Simulation summary

1. C4OZr5 (No. 12): r2SCAN+rVV10+SOC density of states within about 0.4 eV of the Fermi level 0.282 states/eV per atom
2. AuPt8 (No. 139): BEEF-vdW density of states within about 0.4 eV of the Fermi level 1.491 states/eV per atom
3. CsCl-type AlIr, zirconium-for-iridium substitution (Zr(Ir)), 1 out of 16: rev-vdW-DF2 density of states within about 0.4 eV of the Fermi level 0.455 states/eV per atom
4. BiIn3SSeTe4 (No. 8): r2SCAN+D3(BJ) density of states within about 0.4 eV of the Fermi level 0.274 states/eV per atom, energy of mixing from In4SSeTe4 and Bi4SSeTe4 in the Cm structure 0.029 meV/atom
5. CCdTi2 (No. 194), neutral oxygen interstitial (O(i)), calculated in a cell of 32 atoms: SOGGA density of states within about 0.4 eV of the Fermi level 0.629 states/eV per atom
6. PtSi4Ti3 (No. 6): v2-sregTM density of states within about 0.4 eV of the Fermi level 0.596 states/eV per atom
7. IrMn2N (No. 187), cobalt-for-manganese substitution (Co(Mn)), 1 out of 18: r2SCAN+rVV10 density of states within about 0.4 eV of the Fermi level 1.003 states/eV per atom
8. CdIrAlSn (Cmc21): PBEsol density of states within about 0.4 eV of the Fermi level 0.334 states/eV per atom, energy of mixing from CdIrSn2 and CdIrAl2 in the Cmcm structure -2.543 meV/atom